Calculated properties

Ca2HgSi (space group Fm-3m) | r2SCAN | modulus of rigidity (G): 34 GPa | tensile modulus: 82 GPa
Pt₂TiO₆ (space group Pbcn, orthorhombic), temperature: 300, grain: 50 | r2SCAN | maximum directional lattice thermal conductivity at 300 K from the Boltzmann transport equation with r2SCAN: 29.96 W/(m·K) | r2SCAN-BTE orientationally averaged lattice thermal conductivity at 300 K in the isotopically pure limit: 25.48 W/(m·K) | relative weight of four-phonon processes in the scattering of heat-conducting phonons at 300 K (r2SCAN Boltzmann transport): 2.4 % | MFP below which phonons contribute 50% of κ_lat at 300 K (r²SCAN, BTE): 141.8 nm | lattice thermal conductivity along the a axis at 300 K from the Boltzmann transport equation with r2SCAN: 26.68 W/(m·K) | κ_lat,b (300 K, BTE, r2SCAN): 18.96 W/(m·K)
HfTa₁₁C₆ (space group P31m, trigonal) | r2SCAN | net magnetization: 0.00 Bohr magnetons per atom
SnSb₄ (space group R3̄m, rhombohedral) | r2SCAN+rVV10 | D_calc: 6.98 g cm⁻³ | energy above the convex hull of competing phases: 39 meV per atom | energy of cohesion: 2.90 eV atom⁻¹ | total density of states (TDOS) at EF: 0.48 per eV per atom
Ca2OBr2 (space group P21/c) | HSE06 | computed E_gap: 5.44 eV
BaNi₄O₈ (space group P3̄m1, trigonal) | r2SCAN+U | volume: 13.2 Å^3/atom
iron dioxide (space group C2/m, monoclinic) | r2SCAN+U | formation enthalpy: -1.24 eV atom⁻¹
LiSr₄CeCd₄P₇ (space group R3m, rhombohedral) | r2SCAN | computed lowest direct bandgap: 0.47 eV
RbK₃PbGe₃ (space group P4̄3n, cubic) | HSE06 | computed E_gap: 1.43 eV
Y2GaAl5 (space group P4/mmm), spin-orbit: if heavy | r2SCAN | r2SCAN electron-phonon resistivity at 300 K in the lowest-resistivity direction, including any SOC correction: 10.75 μΩ·cm | r2SCAN electrical resistivity anisotropy ratio (max/min, including any SOC correction): 1.02 | ρph(77 K) from Ziman's formula (r2SCAN, with any SOC correction): 1.35 μΩ·cm | (1/ρ)(dρ/dT) of the phonon-limited resistivity at 300 K in r2SCAN with any SOC correction: 0.377 % per K | τ_Drude (300 K, r2SCAN, SOC-corrected where applicable): 13.0 fs | plasma energy ħω_p calculated with r2SCAN, including any SOC shift: 5.88 eV
B2 ScCo | r2SCAN | D_calc: 5.58 g cm⁻³ | energy above the convex hull of competing phases: -78 meV per atom | energy of cohesion: 4.67 eV atom⁻¹ | total density of states (TDOS) at EF: 0.29 per eV per atom
LiSbS2 (space group R-3m) | r2SCAN | D_calc: 3.92 g cm⁻³ | energy above the convex hull of competing phases: 60 meV per atom | energy of cohesion: 3.23 eV atom⁻¹